O at the (10-13)[1-210] symmetric tilt grain boundary in hcp Ru, interstitial, 2.25 solute atoms per nm²
functional: LAK + Landauer transport
remark: the same calculation in r2SCAN missed its lab check on pure metals' clean boundaries; may not be converged
Δγ_GB (specific resistance change from the clean GB): 0.104 fΩ m²
resistance-area product: 0.423 fΩ m²
average reflection probability R: 42.7 %
G/A (Landauer): 1.010 ×10¹⁵ S/m²

θ-CuAl2 (101)[010] symmetric tilt grain boundary with Mo replacing Cu, solute coverage of 1.08 nm⁻²
functional: r²SCAN + Landauer transport
remark: this method missed its lab check on pure metals' clean boundaries; a lower structure of the clean boundary exists; may not be converged
Δγ_GB (specific resistance change from the clean GB): 0.283 fΩ m²
resistance-area product: 0.952 fΩ m²
average reflection probability R: 48.2 %
G/A (Landauer): 0.5063 ×10¹⁵ S/m²

interstitial B at the Σ11 (113)[1-10] symmetric tilt grain boundary in fluorite CoSi2, 2.13 solute atoms per nm²
functional: r²SCAN + Landauer transport
remark: this method missed its lab check on pure metals' clean boundaries; may not be converged
Δγ_GB (specific resistance change from the clean GB): 0.94 fΩ m²
resistance-area product: 2.93 fΩ m²
average reflection probability R: 70.1 %
G/A (Landauer): 0.2397 ×10¹⁵ S/m²

Ag at the [1-10]-tilt Σ11 (113) symmetric grain boundary in fcc Cu, Cu-site substitution, solute areal density 4.72 nm⁻²
functional: r²SCAN + Landauer transport
remark: this method missed its lab check on pure metals' clean boundaries; may not be converged
Δγ_GB (specific resistance change from the clean GB): 0.0199 fΩ m²
resistance-area product: 0.0849 fΩ m²
average reflection probability R: 8.78 %
G/A (Landauer): 1.035 ×10¹⁵ S/m²